Computed values

Compound; System; Functional; Remark; Result
gas-phase dissociative ionization e⁻ + ZnEt(NHtBu) → Zn(NHtBu) + C2H5⁺ + 2 e⁻; -; B2GP-PLYP-D3(BJ)//ωB97X-D3(BJ); not checked against measurements; 0 K thermochemical limit for the reaction 11.02 eV
NH adsorbed on Ru(0001) precovered with 9.8 NH per nm²; 1.02 nm² cell; r²SCAN+rVV10//rev-vdW-DF2; the same calculation in rev-vdW-DF2 missed its lab check on clean surfaces; "formation energy relative to NH₃(g) and H₂(g) 0.22 eV; ΔΔE_ads vs. clean surface (positive = weaker binding) 1.07 eV"
gaseous SiHEt⁻; doublet, anion of: ethylhydridosilicon; ωB97X-D3(BJ); -; "r(Si-H) (center to ligand) 1.552 Å; r(Si-C) (center to ligand) 1.964 Å; C-Si-H bond angle 94 °"
electron-impact dissociative attachment of PO₂I gas forming PO₂ and I⁻; -; PBE0-D3(BJ)//ωB97X-D3(BJ); not checked against measurements; 0 K thermochemical limit for the reaction -0.72 eV
otherwise Cl-covered Si(001)-2×1; "band of the Si-Se stretch of SeH bonded to Si (mixed with the motion of the slab's own bonds; one mode per cell) at the reacting site after the step H2Se(g) → SeH* + H* (at the two atoms of one dimer (bare Si and bare Si)), 2.4 nm² cell"; r²SCAN+rVV10; "not checked against measurements; this method's intensities are noisy on Si and Ge, and weak ones by twofold or more; the product may have lower forms"; infrared intensity I⊥ (per cell, field perpendicular to the surface plane) 5.2 km/mol
β-Si₃N₄(0001) (NH₂: 6.0 nm⁻², NH: 6.0 nm⁻²); etch step (*N)2(*NH)SiBr + HF(g) → (*N)2(*NH)SiF + HBr(g) (HF replacing Br), in-plane cell area of 1.50 nm²; r²SCAN+rVV10; -; "slab HOMO energy vs. vacuum before the reaction step -4.57 eV; lowest unoccupied level of the slab relative to the vacuum level before reaction -0.64 eV; dipole change Δμ per cell along the outward surface normal (TS minus starting surface) -0.71 e Å"
the gas-phase reaction Sn(acac)2 → Sn(acac) + acac; acac: acetylacetonato; a collision-limit estimate on r²SCAN-D4//PBE0-D3(BJ); not checked against measurements; "upper bound on log10(k∞/s⁻¹) at 200 °C -17.2; upper bound on log10(k∞/s⁻¹) at 300 °C -10.5; upper bound on log10(k∞/s⁻¹) at 400 °C -5.9"
elementary step SiCl₃* + * → SiCl₂* + Cl* on W(110); -; harmonic transition-state theory on rev-vdW-DF2; this method missed its lab check on barriers; "lg(k_fwd/s⁻¹) at 200 °C 11.6; lg(k_fwd/s⁻¹) at 300 °C 11.8; lg(k_fwd/s⁻¹) at 400 °C 11.9; log10 kb (s⁻¹ per site, unit coverages) at 300 °C 4.6"
reaction MoOCl3(g) + 8/3 SiH(CH3)3(g) → Mo(s) + 7/3 SiCl(CH3)3(g) + 1/3 SiCl2(g) + CO(g) + 17/6 H2(g); -; ωB97M(2) with measured sublimation enthalpies; the same calculation in ωB97M-V missed its lab check; ΔH_298K for the reaction -0.72 eV
Mo adatom on a free-standing 1H-TaS₂ monolayer with a V_S2 column vacancy (top and bottom S of the same column missing); activated state for permeation through the membrane; rev-vdW-DF2; -; energy required to deform the sheet 2.52 eV
hydrogenated amorphous silicon carbonitride (SiCN:H) with 21% H (modelled as Si46N32C26H28); one Ne atom, at one cell's bottleneck, in a ring of 9 Si, 4 C and 5 N atoms, centred 1.45 Å from the nearest atom of the undisturbed glass, closest contact Ne to H 1.82 Å; rev-vdW-DF2 on r²SCAN+rVV10 geometries; "not checked against measurements; the glass is a bond-switching model"; "ETS − E_gas for permeation (TS: highest point of the easiest path through the glass, gas: free-gas reference state) 1.22 eV; diffusion barrier (highest point on the lowest-barrier path through the glass, relative to the lowest-energy site) 1.24 eV"
bare anatase TiO₂(101); "etch step *TiF + HF(g) → *TiF-F + H (on 1 O) (HF splitting its H-F bond; once the site has reacted with 1 HF), cell area 1.16 nm²"; transition-state theory on rev-vdW-DF2//r²SCAN+rVV10; not checked against measurements; "log10 r (r in s⁻¹ per free site) from the gas phase at 1 Torr, 250 °C 0.4; log10 r (r in s⁻¹ per free site) from the gas phase at 1 Torr, 600 °C 1.2; base-10 logarithm of the forward rate constant in s⁻¹ at 25 °C, with the adsorbed state as the initial state -1.3; base-10 logarithm of the forward rate constant in s⁻¹ at 250 °C, with the adsorbed state as the initial state 4.9; base-10 logarithm of the forward rate constant in s⁻¹ at 600 °C, with the adsorbed state as the initial state 8.2"
gaseous FeBr(CO)4; name: bromotetracarbonyliron; ωB97M-V//ωB97X-D3(BJ); -; "Fe 3d weight in the excess-electron MO of the relaxed anion 58 %; C 2p weight in the excess-electron MO of the relaxed anion 18 %; O 2p weight in the excess-electron MO of the relaxed anion 12 %; Br 4p weight in the excess-electron MO of the relaxed anion 4 %; C 2s weight in the excess-electron MO of the relaxed anion 4 %; root-mean-square radius of the excess electron's orbital at the optimized anion geometry 1.6 Å"
gaseous BMe(PH3)⁺; rearranged, cation of: methyl(phosphine)boron; ωB97M-V//ωB97X-D3(BJ); a structure keeps a stray imaginary mode; lowest-energy spin multiplicity 2
rutile TiO2 with 2 Al for Ti and 1 O vacancy in 8 formula units; lowest arrangement found, (100) film at -2% biaxial strain, space group P1; DFT (PBEsol); not checked against measurements; "min. optical phonon freq. at Γ (23 atoms/cell, no NAC) 103 cm^-1; maximum zone-center optical frequency ω_max for the 23-atom cell excluding LO-TO splitting 865 cm^-1"
free-standing (011) slab of monoclinic (P21/c) HfO₂ with 3 cation layers; uncovered surfaces; HSE06 on r²SCAN+rVV10 geometries; "this method missed its lab check; the k-mesh can miss a band edge"; "IE from the bulk valence band edge (higher-E_vac face) 7.93 eV; ionisation energy I from bulk Ev at the face with lower E_vac 7.23 eV"